compound & symmetry & case & theory & remark & result \\
\hline
GaN & - & Si(Ga)-Nᵢ pair, ground-state structure at each charge state q & HSE06 & not checked against measurements & change in formation energy at a hydrostatic volume change of -1.5% (charge 0) 125 meV; change in formation energy at a hydrostatic volume change of +1.5% (charge 0) -121 meV; change in formation energy at -2% biaxial strain in the (001) plane (charge 0) 54 meV; change in formation energy at +2% biaxial strain in the (001) plane (charge 0) -246 meV; change in formation energy at -1% strain under uniaxial stress along [100] in the most favourable orientation (charge 0) -29 meV; change in formation energy at +1% strain under uniaxial stress along [100] in the most favourable orientation (charge 0) -70 meV \\
4H-SiC & P63mc & Cl on C's site next to vanadium (V, which isn't a vacancy) on Si's site, in its lowest form at each charge & HSE06 & not checked against measurements & change in formation energy at a hydrostatic volume change of -1.5% (charge +3, Fermi level at the valence band top) 272 meV; change in formation energy at a hydrostatic volume change of +1.5% (charge +3, Fermi level at the valence band top) -268 meV; change in formation energy at -2% biaxial strain in the (001) plane (charge +3, Fermi level at the valence band top) 1131 meV; change in formation energy at +2% biaxial strain in the (001) plane (charge +3, Fermi level at the valence band top) -605 meV; change in formation energy at -1% strain under uniaxial stress along [100] in the most favourable orientation (charge +3, Fermi level at the valence band top) 369 meV; change in formation energy at +1% strain under uniaxial stress along [100] in the most favourable orientation (charge +3, Fermi level at the valence band top) -74 meV \\